DFT results

| Crystal | Symmetry | Functional | Remark | ΔHf [eV/atom] |
|---|---|---|---|---|
| GeTe3S | Cm | r2SCAN | doubtful: it includes the strain energy of another functional's geometry | 0.06 |
| HfTa2Nb2N5 | I4mm | PBEsol | - | -1.34 |
| In4As3Sb | Amm2, no. 38 | r2SCAN | doubtful: it includes the strain energy of another functional's geometry | -0.34 |
| Ga2PAs | Ima2, no. 46 | MACE-MPA-0 (machine-learned potential) | - | -0.39 |
| ScSi2TaO8 | I-4m2, no. 119 | PBE | doubtful: it includes the strain energy of another functional's geometry | -2.87 |
| Na2H6SeSO10 | P1 | MACE-MPA-0 (machine-learned potential) | - | -1.38 |
| InB3N4 | Pmm2, no. 25 | LDA | doubtful: it includes the strain energy of another functional's geometry | -0.33 |
| Al3Ga2P2As3 | Imm2, no. 44 | PBEsol | - | -0.42 |
| WSnO5 | I4mm, no. 107 | LDA | doubtful: it includes the strain energy of another functional's geometry | -1.91 |
| Zn2GaAl3O8 | Cm | SevenNet-l3i5 (machine-learned potential) | - | -2.26 |
| SnCu6Sb | Pmm2, no. 25 | PBE | - | 0.03 |
| Ba2FeSnO6 | Cmmm | PBE | - | -2.08 |
| CoMnB | Fmmm, no. 69 | PBE | - | -0.31 |
| Ca2Cu3O4Cl2 | I4/mmm | PBEsol | doubtful: it includes the strain energy of another functional's geometry | -1.53 |
| RuWMo2 | Fm-3m | SevenNet-0 (machine-learned potential) | - | -0.02 |
| Sn2CuAu | P3m1, no. 156 | PBE | - | -0.12 |